[MACE-MPA-0 (machine-learned potential)] Ba₂Au₄Zn₃Ga [P4̄m2], +4.5% biaxial strain in the (001) plane: total energy per atom referenced to zero strain = 14.13 meV/atom, average in-plane stress (σxx + σyy)/2 (tensile > 0) = 2.230 GPa
[r2SCAN+D3(BJ)] ZrGeO4 [P4/nbm], +2% biaxial strain in the (001) plane: total energy per atom referenced to zero strain = 11.24 meV/atom, average in-plane stress (σxx + σyy)/2 (tensile > 0) = 8.514 GPa